Simulation summary

When a Si atom (bonded to 4 O at 1.60 to 1.64 Å; 4.8 Å from the defect's centre; 4.0 Å into the amorphous SiO2 from the other interface) at interstitial C (charge 0; 5.7 Å into the amorphous SiO2 from the interface) in a stack of SiO2 on 4H-SiC(1-100) is calculated with DFT-HSE06 (remark: one small model of the interface), the intrinsic-atomic-orbital (IAO) charge of Si (ground state) is 1.85 e.